Simulation summary

With PBE0-D3(BJ)//ωB97X-D3(BJ), we obtain for the gas-phase dissociation SiEt(NMe2) → Si(NMe2) + C2H5 (remark: not checked against measurements) a bond dissociation energy at 0 K of 2.75 eV.
With B2GP-PLYP-D3(BJ)//ωB97X-D3(BJ), we obtain for the gas-phase dissociation Co(acac) → Co + acac (acac: acetylacetonato) (remark: not checked against measurements; spin-contaminated; an electronic state is unsure) a bond dissociation energy at 0 K of 3.27 eV.